According to r2SCAN, a neutral sulfur vacancy (V(S)) (site 3 of 6) in a sheet of ordered HfS₁.₅Se₀.₅ (36-atom simulation cell) has an out-of-plane distance between the outermost atoms of 3.250 angstrom, a mean radial displacement of the defect's first coordination shell (positive outward) of 0.367 angstrom and a max. displacement of host atoms of 0.371 angstrom.